Simulation summary

formula	space group	system	functional	magnetic moment per atom [μB per atom]
VI3	-	sheet	GGA-PBEsol	0.50
GdCdAsO	P4/nmm	-2.4% biaxial strain in the (001) plane	HLE17	1.75